r2SCAN+rVV10 gives tetragonal (P42/nmc) HfO2 with 12.5% La on the cation sublattice and 3.12% compensating vacancies on the O sublattice, dopant layers filling adjacent cation planes in turn perpendicular to the polar phase's a axis (relaxed lattice, Hf28La4O62 simulation cell) (remark: the tetragonal cell is distorted, and is tetragonal only on average) a Bader charge of La (average) of 2.16 e, a Bader charge of Hf (average) of 2.73 e and a Bader charge of O (average) of -1.37 e.